DFT results

According to one-shot HSE06 on r²SCAN+rVV10 orbitals and geometries, an isolated Al₂O₃(001) slab of 6 cation layers built from the θ phase (C2/m) (indexed on a 11.8 × 2.9 × 5.6 Å cell, 2×1 cell, with 1 H2O taken up on each face per 34 Å² cell) (remark: not checked against measurements) has a formation energy from bulk corundum (α, R-3c) and free H₂O molecules at 0 K of 186.0 meV per cation and an energy of the crystal that it was cut from relative to the bulk α (corundum, R-3c) phase of 45.1 meV per cation.